Formula & System & Theory & Remark & Mean E$_{seg}$ per solute from the lowest-energy site in bulk Ir, negative if bound [eV] \\
\hline
C at the asymmetric 52.2° grain boundary (3 -4 0)/(2 -11 10) (Σ75) in fcc Ir & lowest arrangement found, 3.61 solute atoms per nm² & RPBE & not checked against measurements & -1.69 \\